Crystal; Symmetry; observed; Theory; Remark; Energy of formation [eV/atom]
In5P2As2Sb; I-4m2; -; PET-OMat-S (machine-learned potential); -; -0.18
OsAsSb; #31; -; PBEsol; -; -0.12
Ta2Ru; #164; -; PBEsol; -; -0.28
Mg4ZnSe5; #160; -; PBEsol; -; -1.09
Pt4Te4SSe3; Cm; -; LDA; doubtful: it includes the strain energy of another functional's geometry; -0.28
Cu2TlGaSe4; #121; -; WC; doubtful: it includes the strain energy of another functional's geometry; -0.32
PtNi2Ga; #123; -; LAK; doubtful: it includes the strain energy of another functional's geometry; -0.37
Sr4Li3AgAs4; #44; -; PET-MAD-S 1.6 (machine-learned potential); -; -1.15
La2NiGa; #160; -; MACE-MPA-0 (machine-learned potential); doubtful: it relaxed to a cell whose proportions differ from the given one's by over 8%; -0.42
Pb2Zn3S2Te3; #160; -; r2SCAN+rVV10; -; -0.48
Mo2CuRh; #139; -; LDA; -; 0.07
W3Mo; #223; -; OFR2; -; 0.12
AgBi3O6; #10; -; MACE-MPA-0 (machine-learned potential); -; -1.10
PdInSn; #65; -; PBEsol; -; -0.38
RbMoTeO6; #149; -; r2SCAN; -; -1.67
NaLiNb2S4; #164; -; HSE06; -; -1.44
CaO2 (calcium peroxide); #15; CaO2 (I4/mmm): formation enthalpy -652.7 kJ/mol (298 K); RPA@r2SCAN; -; -2.21
NbNi4; I4/m; -; r2SCAN-L; -; -0.19
ZnAt2; #122; -; rev-vdW-DF2; -; -0.61
YPdAl5; #123; -; PBEsol; -; -0.54
Ge2BiSbTe5; #8; -; PET-MAD-S 1.6 (machine-learned potential); -; -0.08
BaSrNi2Si2; Imma; -; HSE06; -; -0.48
SrCaPtZn; #216; -; PET-MAD-S 1.6 (machine-learned potential); -; -0.53
InBiSbTe; #2; -; PET-OMat-S (machine-learned potential); -; -0.11